DFT results

Compound; Space group; Case; Method; Remark; Surface energy σ [J/m^2]
Sr2CoReO6 (0 1 0) surface; P21/c, no. 14; 5.5 Å thin film; r2SCAN+rVV10; "not the ground state; doubtful: it includes the strain energy of another functional's geometry"; 1.23